Computed values

Q: What does BEEF-vdW give for orthorhombic Sn₄Mg₂S₅Se in Pmm2?
A: The average volume per atom is 24 Å3/atom.

Task: estimate the HSE06 hybrid DFT result for Nb4Pt in C2/m.
Answer: average volume per atom 17 Å3/atom